DFT results

## clean Pt(111), Ga atom (in C2H5Ga; bonded to C, and to 3 Pt of the surface) of reacted GaEt3 (split into C2H5Ga (on Pt) and 2 × C2H5 (on Pt)), at a coverage of 0.94/nm²
RPBE ΔSCF on r2SCAN+rVV10 geometries results
remark: its lab check passed, but had no case like this; its calibration, in a metal, may not carry over; other products may be lower
Ga 2p3/2 BE (vs. E<sub>F</sub>, one-point calibration to experiment): 1116.22 eV

## hydroxylated α-Al<sub>2</sub>O<sub>3</sub>(0001) surface with 15.3 bridging OH groups per nm², Ga atom (in Cl5Ga2; bonded to 3 Cl, and to O of the surface) of the adsorbed product of the step O-H* + Ga2Cl6 → O-Ga2Cl5* + HCl, at a coverage of 0.73/nm²
r2SCAN ΔSCF on r2SCAN+rVV10 geometries results
remark: its lab check passed, but had no case like this; its calibration, in a metal, may not carry over; the product may have lower forms
Ga 2p3/2 core ionization energy (relative to the vacuum level of the surface with no adsorbate, calibrated using one experimental peak): 1122.22 eV

## clean GaAs(110), surface Ga atom (bonded to 3 As, and to N of the adsorbate; 0.2 Å below the adsorbate-free surface's top heavy atom; one of 2 alike) beside intact adsorbed Zr(NMe2)4, at a coverage of 0.74/nm²
HSE06 ΔSCF on r2SCAN+rVV10 geometries results
remark: its lab check passed, but had no case like this; its calibration, in a metal, may not carry over
Ga 2p3/2 core ionization energy (relative to the vacuum level of the surface with no adsorbate, calibrated using one experimental peak): 1121.84 eV

## bare Co(0001), Ga atom (in C2H6Ga; bonded to 2 C, and to 3 Co of the surface) of the adsorbed product of the step GaMe3 → GaMe2* + Me*, coverage 1.19 per nm²
RPBE ΔSCF on r2SCAN+rVV10 geometries results
remark: its lab check passed, but had no case like this; its calibration, in a metal, may not carry over; the product may have lower forms
Ga 2p3/2 BE (vs. E<sub>F</sub>, one-point calibration to experiment): 1116.13 eV

## (010) β-Ga<sub>2</sub>O<sub>3</sub> hydroxylated to 5.8 bridging and 5.8 terminal OH/nm², Ga atom (in C4H10Ga; bonded to 2 C, and to 2 O of the surface) of the adsorbed product of the step O-H* + GaEt3 → O-GaEt2* + C2H6, at a coverage of 0.73/nm²
PBEsol ΔSCF on r2SCAN+rVV10 geometries results
remark: its lab check passed, but had no case like this; its calibration, in a metal, may not carry over; the product may have lower forms
Ga 2p3/2 core ionization energy (relative to the vacuum level of the surface with no adsorbate, calibrated using one experimental peak): 1121.82 eV

## low-cristobalite SiO<sub>2</sub>(101) covered with OCH<sub>3</sub> at an areal density of 4.9 nm⁻², Ga atom (in C2H6Ga; bonded to 2 C, and to O of the surface) of reacted GaMe3 (split into C2H6Ga (on O) and C2H6 (with CH3 from the slab, with no bond to the surface)), at a coverage of 0.61/nm²
HSE06 ΔSCF on r2SCAN+rVV10 geometries results
remark: its lab check passed, but had no case like this; its calibration, in a metal, may not carry over; other products may be lower
Ga 2p3/2 core ionization energy (relative to the vacuum level of the surface with no adsorbate, calibrated using one experimental peak): 1121.94 eV

## bare GaN(10-10), surface Ga atom (bonded to 4 N, and to Ga of the adsorbate; 1.1 Å below the adsorbate-free surface's top heavy atom) beside reacted GaMe3 (split into CH3Ga (on Ga and N) and 2 × CH3 (on Ga)), coverage 1.01 per nm²
r2SCAN ΔSCF on r2SCAN+rVV10 geometries results
remark: its lab check passed, but had no case like this; its calibration, in a metal, may not carry over; other products may be lower
Ga 2p3/2 core ionization energy (relative to the vacuum level of the surface with no adsorbate, calibrated using one experimental peak): 1121.71 eV

## amorphous InGaZnO<sub>4</sub> bearing 6.9 OH groups per square nanometer, surface Ga atom (bonded to 3 O, and to N of the adsorbate; 1.2 Å below the adsorbate-free surface's top heavy atom) beside the adsorbed product of the step O-Ti(NMe2)3* + H2O → O-Ti(NMe2)2(OH)* + HNMe2 (earlier: Ti(NMe2)4 binds at O-H and loses NMe2 as HNMe2), at a coverage of 0.86/nm²
PBEsol ΔSCF on r2SCAN+rVV10 geometries results
remark: its lab check passed, but had no case like this; one small patch, and a learned potential made the glass; the surface is metastable, as it has a lower form; its calibration, in a metal, may not carry over; the product may have lower forms
Ga 2p3/2 core ionization energy (relative to the vacuum level of the surface with no adsorbate, calibrated using one experimental peak): 1121.75 eV